Simulation summary

Calculations on Ti2MnNiGeSi [Pmn21] with r²SCAN+rVV10 yield a largest atomic moment of 2.91 μB, a magnetisation of 0.00 T, a size of the spin polarisation at Fermi level of 0.00 % and a lead of parallel spins over the best other order of -41 meV per magnetic atom.
With r²SCAN+rVV10, we obtain for ScWAs3 [Cmc21] an energy of formation of -0.5 eV/atom.
Calculations on V$_{3}$W$_{5}$Cu$_{2}$ [P4/mmm, #123] with r2SCAN meta-GGA yield a volume of 14 Å³/atom.
Calculations on Rh2WO6 [P42/mnm] with r2SCAN meta-GGA yield an energy of formation of -1.5 eV/atom.